Computed values

[r2SCAN+U, at the ground state's structure] Cl1 F2 Gd1 [Cmcm]: estimated energy of the trivalent cerium 5d state below the bottom of the conduction band = 0.48 eV
[r2SCAN] zirconium indium antimonide (Zr10In3Sb3) [Fmm2], (1 1 1) surface plane: surface energy σ = 1.5 J m-2
[r2SCAN] Ge16 O48 Ru1 Sr15 [I4mm]: computed Eg = 0.0 eV
[r2SCAN] nickel iridium oxide (NiIr3O6) [P2/m]: shear modulus = 88 GPa, Young's modulus of elasticity = 236 GPa
[r2SCAN] Ge2TeS [P21/m]: shear modulus = 17 GPa, Young's modulus of elasticity = 40 GPa
[r2SCAN] LaNiBN [P4/nmm], (114) surface, no spin: work function = 2.3 eV
[HSE06] tungsten indium aluminum antimonide (WIn3Al8Sb12) [P1]: computed Eg = 0.6 eV
[RPBE] titanium vanadium oxide (TiVO3) [R-3], (01-12) surface plane, slab: large: ΔE_H (RPBE) = 0.22 eV, ΔE_N (RPBE) = 0.23 eV, RPBE adsorption energy difference E_ads(H) − E_ads(N) = -0.01 eV